Computed values

baddeleyite-type HfO₂, Fᵢ-Hᵢ, total magnetic moment 1 μB for q = -1 and 0 μB for q = -2, metastable configuration at q = -2 by DD-r2SCAN (remark: one charge is never the lowest (negative U); the pair isn't bound at some charges; such values missed their lab check) -> vertical optical transition energy for electron ionization at q = -2 1.03 eV
gas-phase reaction Bi(OiPr)3 → BiH(OiPr)2 + Me2CO by transition-state theory on ωB97M(2)//PBE0-D3(BJ) (remark: not checked against measurements) -> log10 of the high-pressure-limit rate constant in s⁻¹ at 200 °C -3.5, log10 of the high-pressure-limit rate constant in s⁻¹ at 300 °C -0.4, log10 of the high-pressure-limit rate constant in s⁻¹ at 400 °C 1.7
In_i in a-C:H with 36 at.% H, charge state q = +1, electron chemical potential at midgap, average over the cells' most stable sites by DD-PBE0 on r2SCAN geometries (remark: not checked against measurements; the glass is a bond-switching model) -> solution energy referenced to the isolated In atom -0.25 eV
reaction Pt(Cp)* + H* → Pt* + CpH* on Si-terminated PtSi(011) (axes b < a < c) by optB88-vdW//rev-vdW-DF2 (remark: the same calculation in rev-vdW-DF2 missed its lab check; only an estimate, as no saddle converged) -> activation energy relative to the separately adsorbed reactants 1.47 eV
beta-N₄Si₃, In_{Si}, 1×10²⁰ cm⁻³ of defects in the -1 charge state, neglecting phonon-carrier scattering by PBEsol (partly with r2SCAN force constants) + T-matrix and Boltzmann transport (remark: the same calculation in r2SCAN missed its lab check on dopants that give free carriers; the defect's scattering is probably a little low; this method makes the pure crystal's conductivity far too high) -> defect contribution to the mean phonon scattering rate at 2 THz 7.6 ns⁻¹, defect contribution to the mean phonon scattering rate at 3 THz 230 ns⁻¹, defect contribution to the mean phonon scattering rate at 4 THz 440 ns⁻¹, defect contribution to the mean phonon scattering rate at 6 THz 160 ns⁻¹, defect contribution to the mean phonon scattering rate at 8 THz 170 ns⁻¹, defect contribution to the mean phonon scattering rate at 12 THz 130 ns⁻¹
the gas-phase dissociative electron attachment e⁻ + CrI → Cr⁻ + I by CCSD(T)//ωB97X-D3(BJ) (remark: not checked against measurements; includes a large, rough spin-orbit shift) -> thermochemical threshold at 0 K 2.02 eV
2L ZrSe₂ (antiparallel, AbC CbA), under 2 GPa of vertical compressive stress, atomic planes lettered upward, capitals mark anions by r2SCAN+rVV10 (remark: not checked against measurements) -> enthalpy difference ΔH with respect to the AbC AcB stacking order 144.15 meV per unit cell, interlayer gap Δz between the interfacial atomic planes 3.394 Å
the gas-phase dissociative ionization e⁻ + Zr(iPr)Cl3 → Zr(iPr)Cl2 + Cl⁺ + 2 e⁻ by r2SCAN-D4//ωB97X-D3(BJ) (remark: not checked against measurements) -> thermochemical threshold at 0 K 18.09 eV